First-principles data

LDA predicts that antifluorite potassium oxide (-1.6% [111] uniaxial strain) (remark: without LO-TO splitting) has a maximum zone-center phonon frequency (no LO-TO splitting) of 251 cm^-1.
PBE predicts that ZrRu3C (#221) (at a pressure of 4 GPa) has a min. optical phonon freq. at Γ (imag. as negative) of 158.2 cm^-1.
HSE06 gives TiSnSi2O8 (#143) (P3-type order, 88% pairs of dissimilar atoms) (remark: doubtful: it includes the strain energy of another functional's geometry) a total energy with respect to the P3 configuration with 25% unlike-atom pairs of -21.83 meV/atom.
LDA gives ordered Ta1.5Nb0.5O5 (#6) (+3.6% biaxial (001) strain at constant perpendicular cell length) an average nearest-neighbor distance of 1.849 Å, a d_min(Ta–first shell) of 1.800 Å and a maximum first-shell Ta–neighbour separation r_max of 2.018 Å.
PET-OMat-S (machine-learned potential) predicts that Cd6Se5Te (P3m1) has an arithmetic mean of the Voigt and Reuss shear moduli of 14.93 GPa, a Young's modulus (Voigt–Reuss–Hill average) of 40.01 GPa, a C11 of 62.10 GPa, a C12 of 33.15 GPa, a C13 of 28.78 GPa and a C33 of 70.78 GPa.
GFN1-xTB (tight binding) predicts that ordered Sn0.5Ge0.5 (#156) has a cell volume per atom of 28.6 Å3/atom.
LDA gives CaHfCo5Ni5 (#35) a formation energy from the elements of -0.06 eV per atom.
PBEsol gives ordered Sc0.25Ga0.25Al0.5N (#111) a cell volume per atom of 11.6 Å3/atom.
r2SCAN gives a 2D sheet of HfSnS2Se2 (uniaxial strain of -1% in the sheet plane, transverse to the shortest primitive vector) (remark: doubtful) an electron affinity (EA) of 6.18 eV.
PET-OMat-S (machine-learned potential) predicts that TaWCN (Pmm2) (+3% uniaxial strain along [001]) has an energy relative to the unstrained structure of 16.73 meV/atom and a uniaxial stress (+ tensile, − compressive) of 16.22 GPa.
LDA predicts that LaYAl2O6 (#44) has a formation energy from the elements of -3.77 eV per atom.
LDA gives Co3Au (#221) a net magnetic moment μ of 1.22 μB per atom.
rSCAN predicts that cubic SrF2 (Fm-3m) (+2% biaxial strain in the (110) plane) (remark: doubtful; without LO-TO splitting) has a maximum zone-center phonon frequency (no LO-TO splitting) of 285 cm^-1. Experiment gives unstrained SrF2 (fluorite, Fm-3m) a highest zone-centre phonon of 383 cm⁻¹ (300 K).
MACE-MPA-0 (machine-learned potential) gives K2NiF4-type Ba2RuO4 (#139) (+1% [100] uniaxial strain) a cell volume per atom of 16.0 Å3/atom.
rigid-ion Morse (force field) gives ordered Ba0.5Sr0.5ZrO3 (#123) (+1.5% biaxial (001) strain at constant perpendicular cell length) an energy relative to the unstrained structure of 8.866 meV/atom and a half-trace of the in-plane stress tensor (compression negative) of 6.227 GPa.
r2SCAN+D3(BJ) gives ordered GaP0.5As0.5 (#156) a computed min. direct gap of 1.337 eV. Measurements on GaP0.5As0.5 (alloy, F-43m) find a smallest direct gap of 2.04 eV (polycrystal, 1e+17 carriers per cm³, 300 K, electroreflectance).